First-principles data

1. W₂TeO₉ (Cmmm), P = 10 GPa: DFT-PBE first-shell O bond distance (max.) 1.895 Å, relative volume change -5.324 %
2. antifluorite K₂OsBr₆, uniaxial strain ∥ [001]: -1%: DFT-PBEsol mean density of states in a window of roughly ±0.2 eV centred on E_F 0.523 states/eV per atom, electron spin polarization in an energy window around E_F -94.93 %, maximum atom-resolved spin moment 1.392 Bohr magnetons, strain energy 0.130 meV atom⁻¹, uniaxial tensile stress (negative in compression) -0.119 GPa